DFT results

formula; case; functional; remark; result
Cl-Si(100)(2×1) with one Si-Cl bond on each dimer atom; recoil ejection of SiCl from the surface, kick along the outward normal to the group SiCl as a whole, which has 3 Si-Si bonds to the surface and whose Si lies 1.94 Å below the highest atom, 1.18 nm² cell at 0 K; RPBE on r2SCAN geometries; the same calculation in r2SCAN missed its lab check on differences between elements' cohesive energies; unrelaxed removal energy of neutral SiCl (all atoms fixed) 5.38 eV
SiO2(101) (α-cristobalite) with a surface F density of 4.9 nm⁻²; recoil ejection of F from the surface, kick 25° from the outward normal at a random open azimuth to the F atom, which has 1 F-Si bond to the surface and is outermost, 1.63 nm² cell at 0 K; r2SCAN+rVV10 on r2SCAN geometries; not checked against measurements; unrelaxed removal energy of neutral F (all atoms fixed) 7.10 eV
fluorinated monoclinic HfO2(001), with 7.6 bridging F per nm²; recoil ejection of HfF from the surface, kick along the outward normal to the group HfF as a whole with ligands that it shared with its neighbours, which has 4 Hf-O, 1 Hf-F and 1 F-Hf bonds to the surface and whose Hf lies 1.13 Å below the highest atom, 1.06 nm² cell at 0 K; PBEsol on r2SCAN geometries; not checked against measurements; unrelaxed removal energy of neutral HfF (all atoms fixed) 20.73 eV
copper (111) (clean starting surface, added hydrogen coverage 13.7 nm⁻²); recoil ejection of Cu from the surface, kick along the outward normal to the Cu atom, which has 9 Cu-Cu and 3 Cu-H bonds to the surface and lies 0.79 Å below the highest atom, 0.66 nm² cell at 0 K; DFT (r2SCAN); this method missed its lab check on differences between elements' cohesive energies; unrelaxed removal energy of neutral Cu (all atoms fixed) 5.24 eV
Cl/Si0.5Ge0.5(100)-(2×1) at a coverage of 1 Cl per dimer atom; recoil ejection of Cl from the surface, kick along the outward normal to the Cl atom, which has 1 Cl-Ge bond to the surface and is outermost, 1.22 nm² cell at 0 K; r2SCAN+rVV10 on r2SCAN geometries; not checked against measurements; unrelaxed removal energy of neutral Cl (all atoms fixed) 3.67 eV
clean Mo(110) surface; recoil ejection of Mo from the surface, kick along the outward normal to the Mo atom, which has 10 Mo-Mo bonds to the surface and is outermost, 0.84 nm² cell at 0 K; DFT (r2SCAN); this method missed its lab check on differences between elements' cohesive energies; unrelaxed removal energy of neutral Mo (all atoms fixed) 7.36 eV
surface obtained by adding 5.6 Cl atoms per nm² to the bare (100) face of TiN; recoil ejection of Cl from the surface, kick along the outward normal to the Cl atom, which has 1 Cl-Ti bond to the surface and is outermost, 0.71 nm² cell at 0 K; r2SCAN+rVV10 on r2SCAN geometries; not checked against measurements; unrelaxed removal energy of neutral Cl (all atoms fixed) 4.40 eV